PBEsol on rescaled r²SCAN geometries run on ZrN (space group Fm-3m), B trapped at a vacancy of N (remark: not checked against measurements) finished: common logarithm of the vacancy content per matrix atom that puts half of the B in B–vacancy complexes at 100 °C = -61.8, common logarithm of the vacancy content per matrix atom that puts half of the B in B–vacancy complexes at 400 °C = -34.0, common logarithm of the vacancy content per matrix atom that puts half of the B in B–vacancy complexes at 800 °C = -21.1